DFT results

At the r²SCAN level, orthorhombic AlGa$_2$As$_2$Sb [Imm2] (uniaxial [100] strain of +2.25%) shows a strain energy of 3.968 meV per atom and a longitudinal stress in uniaxial tension (+) or compression (−) of 2.292 GPa.